DFT results

Calculations on the point defect Te_Sb in gallium aluminum antimonide (GaAlSb2) [P-4m2] (an ordered alloy) with r2SCAN+rVV10 yield a Bader charge on Te for defect charge state q = +1 of -1.03 e.